Sc3Ru2Co (C2/m), Fe_Ru, substituted fraction x = 1/8 by optPBE-vdW (remark: doubtful: it includes the strain energy of another functional's geometry) => energy of substitution 1.08 eV